Crystal, Method, Remark, "Ea,fwd (from the adjacent pre-TS minimum) [eV]", Reverse barrier from the local minimum just after the transition state [eV]
reaction cyclo[CH2CH2CH2CH2CH2CH2CH2CH2]* → cyclo[CH2CH2CH2CH2CH2CH2CH2CH]* + H* on θ-CuAl2(101), non-spin-polarized r2SCAN+rVV10//rev-vdW-DF2 in VASP, the same calculation in rev-vdW-DF2 missed its lab check; these minima needn't be the lowest, 1.400, 0.926